Computed values

| Crystal | Space group | Theory | Remark | Highest-frequency Γ mode without LO–TO splitting [1/cm] |
|---|---|---|---|---|
| tetragonal MgRbAs | P4/nmm, #129 | GGA-PBEsol | without LO-TO splitting | 288 |